Calculated properties

perovskite CaHfO3
functional: r²SCANh
mean atomic volume: 13 Å³/atom

F6 Fe2 Li1 [P2, No. 3]
functional: HSE
Heyd–Scuseria–Ernzerhof (HSE06) energy gap E_g: 1.34 eV